First-principles data

Y2RhGa3, (10-10) film, about 14 Å thick (on the ordered crystal's own axes), with Al for the outermost Ga | HSEsol | work function φ: 3.21 eV
Ir6Zn5Ge in Cmmm, (010) surface, 12.7 Å film | r2SCAN+SOC | work function φ: 4.96 eV
palladium indium antimonide (Pd2InSb) in #14, (100) face, thickness t = 7.9 Å | r2SCAN+SOC | work function φ: 4.34 eV
LaCu2Zn4 in I4/mmm, (101) surface, 8.0 Å film | DFT (PBEsol) | work function φ: 4.49 eV
(010)-oriented intermetallic Sc6IrAg5 surface in #65, thickness t = 21.4 Å | MVS | work function φ: 3.78 eV
lanthanum iridium platinum silicide (LaIrPtSi2) in #129, (100) face, thickness t = 4.2 Å | N12-SX | work function φ: 3.85 eV
(100)-oriented intermetallic HfNbAg surface in #129, thickness t = 5.1 Å | HSE06 hybrid DFT | work function φ: 3.63 eV
hafnium chromium nitride (Hf2CrN3) in #139, (001) face, thickness t = 19.7 Å | r2SCAN meta-GGA | work function φ: 2.10 eV
beryllium zinc tin arsenide (BeZnSn2As4) in #121, (100) face, thickness t = 5.8 Å | DFT-LDA | work function φ: 4.63 eV
LaAu3As2 in P-1, (010) surface, 14.1 Å film | HSE06 hybrid DFT (remark: doubtful) | work function φ: 4.36 eV
(10-10)-oriented Bi2AsTe surface in #166, thickness t = 7.8 Å | DFT (PBEsol) | work function φ: 4.30 eV
yttrium iridium phosphide (YIr2P2) in #129, (100) face, thickness t = 8.2 Å | HISS | work function φ: 4.33 eV
intermetallic CaRuSn, (100) slab, ~9 Å thick, indexed on the ordered crystal's axes, outermost Ca replaced by Y | HSE06 hybrid DFT | work function φ: 3.82 eV
chromium cobalt boride (CrCoB) in #69, (110) face, thickness t = 3.5 Å | DFT (PBEsol) (remark: doubtful) | work function φ: 4.58 eV
intermetallic PtAu3, (11-20) slab, film thickness ~7 Å, {110}-oriented with respect to the parent cubic axes, Pd in place of the outermost Au | r2SCAN meta-GGA | work function φ: 4.68 eV
AgCuNiSn in R-3m, (10-10) surface, 5.0 Å film | HSE06 hybrid DFT | work function φ: 4.39 eV